First-principles data

## LaMn3Ga4O12 (Im-3)
r2SCAN+U results
elastic stiffness constant C11: 352 GPa
elastic stiffness constant C12: 142 GPa
elastic stiffness constant C44: 112 GPa